LDA run on HfCrAl6 [P4/mmm], spins 120° spiral (remark: doubtful: it includes the strain energy of another functional's geometry) finished: energy relative to the parallel start = 38.02 meV per Cr atom
LDA run on Ba1 Cr1 F6 [#225], UUD spin structure (remark: doubtful: it includes the strain energy of another functional's geometry) finished: energy relative to the parallel start = 3.461 meV per Cr atom
PBEsol run on CrPd6Zn [P4/mmm], spins up-up-down (remark: doubtful) finished: energy relative to the parallel start = -29.38 meV per Cr atom
r2SCAN run on Cr1 Ni1 Si1 [#62], moments aligned ↑↑↓↓ (remark: doubtful) finished: energy relative to the parallel start = 57.66 meV per Cr atom
r2SCAN run on Cr1 Ni3 Te4 [#160], 120° spin-spiral state (remark: doubtful) finished: energy relative to the parallel start = 26.35 meV per Cr atom
r2SCAN run on Cr1 Pt3 [#194], moments aligned ↑↑↓↓ (remark: doubtful) finished: energy relative to the parallel start = -66.13 meV per Cr atom
r2SCAN run on Cr1 O4 Pd1 [#65], UUD spin structure (remark: doubtful) finished: energy relative to the parallel start = 7.825 meV per Cr atom
PBEsol run on Cr1 Rh2 Se4 [#12], 120° spin-spiral state (remark: doubtful) finished: energy relative to the parallel start = -53.66 meV per Cr atom
LDA run on Al2 Cr1 Ni3 [#65], UUD spin structure (remark: doubtful) finished: energy relative to the parallel start = 84.83 meV per Cr atom
LDA run on Al1 Cr2 [#164], UUD spin structure (remark: doubtful: it includes the strain energy of another functional's geometry) finished: energy relative to the parallel start = -0.025 meV per Cr atom
HSE06 run on As2 Ba1 Cr1 Cu1 [#119], UUD spin structure (remark: doubtful) finished: energy relative to the parallel start = 319.3 meV per Cr atom
r2SCAN run on Cr1 P1 Pd1 [#189], 120° spin configuration (remark: doubtful) finished: energy relative to the parallel start = 244.8 meV per Cr atom
WC run on Ag1 Cr1 F2 Te1 [#123], UUD spin structure (remark: doubtful) finished: energy relative to the parallel start = 52.66 meV per Cr atom
LDA run on Cr1 N5 Ti2 Zr2 [#8], UUD spin structure (remark: doubtful: it includes the strain energy of another functional's geometry) finished: energy relative to the parallel start = 128.2 meV per Cr atom
LDA run on Ag2 Cr1 O2 [#164], UUD spin structure (remark: doubtful) finished: energy relative to the parallel start = 17.84 meV per Cr atom
HSEsol run on Cr1 Rb1 Se2 [#166], moments aligned ↑↑↓↓ (remark: doubtful: the k-mesh, or the interpolation on it, may be too coarse) finished: energy relative to the parallel start = 64.11 meV per Cr atom